First-principles data

1. two-atom system of uncharged Sr and In in free space, pair energy minus the sum of the isolated-atom energies, lowest state found: scalar-relativistic LDA (remark: not checked against measurements) V(r = 0.3 Å) 10955.3 eV, V(r = 0.35 Å) 7496.3 eV, V(r = 0.4 Å) 5240.0 eV, V(r = 0.45 Å) 3699.7 eV, V(r = 0.5 Å) 2699.1 eV, V(r = 0.6 Å) 1550.5 eV
2. gas-phase oxidative addition Pt(acac)2 + H2O → PtH(acac)2(OH), acac: acetylacetonate: transition-state theory with Eckart tunneling on ωB97M-V//ωB97X-D3(BJ) (remark: this method missed its lab check on rates; may be far slower at low pressure) log10 rate constant (cm3 molecule-1 s-1, 100 °C, high-P limit) -40.9, log10 rate constant (cm3 molecule-1 s-1, 200 °C, high-P limit) -35.0, log10 rate constant (cm3 molecule-1 s-1, 300 °C, high-P limit) -31.1, log10 rate constant (cm3 molecule-1 s-1, 400 °C, high-P limit) -28.4
3. the gas-phase ion-pair formation e⁻ + W(iPr)F5 → WF5⁻ + iPr⁺ + e⁻: ωB97M-V//ωB97X-D3(BJ) (remark: not checked against measurements) 0 K thermochemical threshold energy 6.67 eV
4. SnH2(NCO) + H⁺ + 2e⁻ channel in the electron ionization of gas-phase SnH3(NCO): PBE0-D3(BJ)//ωB97X-D3(BJ) (remark: not checked against measurements) 0 K thermochemical threshold energy 16.66 eV
5. O-precovered Ru(0001) (0.25 ML, hcp sites, 2×2), surface Ru atom (bonded to O and 9 Ru, and to P of the adsorbate; 1.0 Å below the adsorbate-free surface's top heavy atom; one of 2 alike) beside reacted PH3 (split into PH2 (on Ru) and H (on Ru)), 0.99 nm⁻² coverage: r2SCAN ΔSCF on r2SCAN+rVV10 geometries (remark: its lab check passed, but had no case like this; other products may be lower) Ru 3d5/2 XPS peak position on a Fermi-referenced binding-energy scale calibrated with one measured line 280.06 eV, Ru 3d5/2 CLS relative to the substrate component 0.06 eV, initial-state Ru 3d5/2 chemical shift referenced to the substrate signal 0.07 eV, ΔBE_final(Ru 3d5/2) vs. substrate peak -0.01 eV
6. reaction Ti(N(CH3)2)2(NH)Cl2* → Ti(N(CH3)2)2(HCl)NCl* on N/Ti-terminated TiN(100): harmonic transition-state theory on rev-vdW-DF2 (remark: this method missed its lab check on barriers) base-10 logarithm of the forward reaction rate constant in s⁻¹ at 200 °C -5.1, base-10 logarithm of the forward reaction rate constant in s⁻¹ at 300 °C -1.8, base-10 logarithm of the forward reaction rate constant in s⁻¹ at 400 °C 0.5, base-10 logarithm of the reverse reaction rate constant in s⁻¹ at 300 °C 11.9
7. tetragonal (P42/nmc) HfO2 with Gd on 12.5% of the cation sites, Ce on 6.25% of the cation sites and compensating vacancies on 3.12% of the O sites, stress-free, one quasi-random Hf26Gd4Ce2O62 cell: HSE (remark: the same calculation in r2SCAN+rVV10 missed its lab check; the tetragonal cell is distorted, and is tetragonal only on average) direction-averaged clamped-strain static permittivity 29.0, lowest principal static κ at fixed strain 24.7, median principal value of the static relative permittivity tensor, constant strain 26.6, largest principal static dielectric constant at fixed strain 35.8
8. SiF2CH3* dissociation into SiFCH3* and F* on the Si-terminated C49-TiSi2(021) surface (a < c < b): r2SCAN+rVV10//rev-vdW-DF2 (remark: not checked against measurements) ΔE_rxn (species adsorbed separately) 0.09 eV
9. wurtzite gallium nitride, Vac_Ga-mediated Ca_Ga diffusion, path: the lowest for long-range travel within one plane, charge -4: r²SCAN (remark: the pair may not be bound; not checked against measurements) barrier height for migration 2.17 eV
10. rock salt-type GaN:Mg,Hf (12.5% Mg, 12.5% Hf, relative to all cations), 0 GPa, Ga36Mg6Hf6N48 quasirandom supercell, single configuration: DFT-LDA (remark: not checked against measurements) a lattice parameter 4.249 angstrom
11. NH2/NH-terminated β-Si3N4(0001) (6.0 NH2/nm², 6.0 NH/nm²), etch step (*N)2(*NH)SiCl + H2O(g) → (*N)2SiCl(OH)···*NH2 (H2O adding across the Si-N back bond (to *NH)), A_cell = 1.50 nm²: r2SCAN+rVV10 (remark: not checked against measurements; other bonds change too; the product isn't quite the equation's) reaction energy from separated reactants to product -1.12 eV
12. atomic Cl adsorbed on fluorinated rutile SnO2(110), with 4.7 terminal F and 4.7 bridging F per nm², adsorbate density 0.78 nm^-2: r2SCAN+rVV10 (remark: not checked against measurements; depends on the slab's thickness) adsorbate binding energy E_b (more negative = stronger binding) -0.26 eV, adsorption energy E_ads, with ½ E(Cl2) as the adsorbate reference 1.05 eV
13. vacuum-separated Hf0.5Zr0.5O2 (111) slab containing 5 cation planes and constructed from the non-centrosymmetric orthorhombic structure (space group Pca2_1), c-axis polarization, alternating hafnium and zirconium planes, uptake of 2 OH⁻ per 45 Å² on the positive face and as many H⁺ on the negative face: r2SCAN+rVV10 (remark: not checked against measurements; it may have no barrier to the lower form; only metastable) projection of the mid-slab polar displacement onto its bulk direction, normalized by the bulk magnitude 192 %, absolute in-plane polar displacement of the cations with respect to the anions at mid-film 0.450 angstrom, polar shift of the cation sublattice against the anion sublattice at the slab center, toward the positive face 0.322 angstrom
14. clean W(110) surface, reaction APTES → C9H22NO3Si* + H* (by C-H scission; APTES = (3-aminopropyl)triethoxysilane), in-plane cell area 1.13 nm²: RPBE//r2SCAN+rVV10 (remark: r2SCAN+rVV10 missed its lab check on barriers) ΔE‡ (from the adsorbed state) 0.56 eV, apparent barrier (transition state vs. separated reactants) 0.65 eV
15. the reaction MoO2(acac)2(g) + CH3CH(CH3)OH(g) → Mo(s) + CH3C(CH3)O(g) + 4 CH3CHO(g) + 2 CO(g), acac: acetylacetonate: r2SCAN+rVV10//rev-vdW-DF2 (remark: this method missed its lab check, putting depositions too far uphill) ΔE_elec of reaction 6.71 eV, Δ_rG at 200 °C, p_i = 1 bar for every gas 2.10 eV, Δ_rG at 300 °C, p_i = 1 bar for every gas 1.24 eV, Δ_rG at 400 °C, p_i = 1 bar for every gas 0.39 eV
16. a-InGaZnO4 (low density, 5.24 g/cc), O atom (bonded to 3 Zn at 1.87 to 1.92 Å), defect-free quenched configuration #8: r²SCAN (remark: such values missed their lab check; a learned potential made the glass) oxygen-17 quadrupolar coupling C_Q 3.07 MHz, η (EFG) 0.20
17. gaseous titanium tetrabromide (TiBr4), Ti atom (bonded to 4 Br), single molecule in vacuum: PBEsol ΔSCF on r2SCAN+rVV10 geometries (remark: less sure for a transition metal in a compound) Ti 2p3/2 XPS peak shift in binding energy, referenced to Ti with 4 bonded Cl neighbours in TiCl4 vapour -0.80 eV
18. Si(100)-(2×1) with two H per dimer, one on each dimer atom, reaction Si-H* + MoO2Cl2 → Si-MoO2Cl* + HCl at a full inhibitor layer of butylphosphonic acid (bound by BuPO3H2 + H* → PC4H10O3* + H2; 5.1 per nm²), less one molecule per cell,, 1.18 nm² periodic slab, gas held at 10 Pa: transition-state theory on r2SCAN+rVV10 (remark: not checked against measurements; a higher saddle may lie on the way; from a constrained structure, not a true saddle; the true top may be higher; with estimated vibrations) log10 of the forward prefactor in s⁻¹ at 400 °C, with the adsorbed state as the initial state 14.1, log10 of the first-order rate constant for reaction of the adsorbed species, in s⁻¹, at 400 °C -7.3
19. gaseous MoO2Cl(OtBu)⁺, doublet, cation of: (tert-butoxo)chlorodioxomolybdenum: ωB97X-D3(BJ) Hirshfeld spin population on the Cl atom 0.00, Hirshfeld spin population on the tert-butoxide ligand 0.97
20. dried a-SiO2 slab with a free OH coverage of 1.4 nm⁻² and strained Si exposed at the surface, surface O atom (bonded to 2 Si, and to Al of the adsorbate; 1.9 Å below the adsorbate-free surface's top heavy atom) beside reacted AlMe3 (split into C2H6Al (on O) and CH3 (on Si)), 0.69 nm⁻² coverage: r2SCAN on r2SCAN+rVV10 geometries (remark: one small patch, and a learned potential made the glass; the surface is metastable, as it has a lower form; other products may be lower) Bader atomic charge q(O) in the electronic ground state -1.67 e, Bader charge of O with the core hole (hole charge included) -0.97 e
21. alpha-Al2O3 in R-3c, C on O's site next to N on O's site, charge +3, C1 symmetry, local vibrational mode: the highest of 2, shared by the defect's C and N: r²SCAN (remark: its lab check passed, but had no case like this) Δω_harm (¹⁴N → ¹⁵N at the defect N) -22.5 1/cm, harmonic vibrational frequency shift on substituting ¹³C for the defect's ¹²C -31.4 1/cm
22. free-standing pristine monolayer 1H-MoSe2: HSE06+rVV10 on r2SCAN+rVV10 geometries energy of the highest occupied state referenced to the vacuum level -5.81 eV, lowest unoccupied molecular orbital (LUMO) energy with respect to vacuum -3.87 eV
23. Lu adatom on Al/Lu-terminated C15 Al2Lu(110), ideal surface with the energetically preferred termination: GGA-PBEsol (remark: the same calculation in r2SCAN missed its lab check on pure metals' adatoms; its lowest form is Lu on Al's site plus Al adatom; a lower path may exist; this ideal face wouldn't be stable in equilibrium) barrier height for migration crosswise to [-110] 2.02 eV, activation energy Q for diffusion transverse to [-110], formation plus migration, at exact stoichiometry and 300 °C 2.60 eV, migration barrier across [-110] relative to the lowest metastable state on the path 1.81 eV
24. amorphous indium gallium zinc oxide with an atomic ratio of In:Ga:Zn = 1:3:2, Ga atom (neighbours O at 1.83, 1.86, 1.98 and 2.01 Å; nearest metal Ga at 2.77 Å; 1.79 Å from the defect) at an O vacancy (charge +1; the missing O was bonded to 1 In and 2 Ga; nearest metals Ga at 1.8 Å, Ga at 1.8 Å, In at 2.5 Å, Ga at 3.0 Å and Zn at 3.2 Å): HSE06 on r2SCAN geometries (remark: not checked against measurements; a learned potential made the glass; this method's Ga and In couplings were 30 to 70% too small in two measured radicals; the isotropic part lacks core polarization; this form is never the stable one in HSE06) ⁶⁹Ga isotropic hyperfine coupling constant 675 MHz, ⁶⁹Ga principal HFCC (smallest in magnitude) 625 MHz, principal ⁶⁹Ga hyperfine coupling constant of intermediate magnitude 628 MHz, principal ⁶⁹Ga hyperfine coupling constant of largest magnitude 772 MHz